| crystal | space group | system | functional | result |
|---|---|---|---|---|
| MoTiSTe₃ | P3m1, No. 156 | keeping the WMoSTe₃ lattice | LDA | average DOS within approximately ±0.2 eV of the Fermi level 0.565 states/eV per atom |
| ordered AlAs₀.₈Sb₀.₂ | R3m, No. 160 | - | PBEsol | average volume per atom 24.1 A^3/atom |
| ordered W₀.₅Mo₀.₅N | Pnnm, No. 58 | ε_biax = +1.6% in the (001) plane | PET-OMat-S (machine-learned potential) | total energy per atom referenced to zero strain 11.16 meV/atom; average in-plane stress (tensile positive) 10.76 GPa |
| In₃Au₃N₂P₂ | P4mm, No. 99 | - | PBEsol | average volume per atom 18.7 A^3/atom |
| M'-TaYO₄ | P2/c, No. 13 | shear strain of +2.25% between the [010] and [100] directions | PBE | mean NN distance 1.990 Å; min. Ta–1NN distance 1.884 Å; longest Ta bond length in the first coordination shell 2.237 Å |
| Pt₂Mn₃Mo₃ | P6̄m2, No. 187 | - | LAK | calculated band gap 0.00 eV |
| IrCoCl₆ | - | two-dimensional (2D) nanosheet, under an in-plane biaxial strain of +0.75% | PBE | calculated band gap 0.97 eV |
| Ni₄MgBa₂Ge₄ | Cmcm, No. 63 | - | PBE | average volume per atom 19.2 A^3/atom |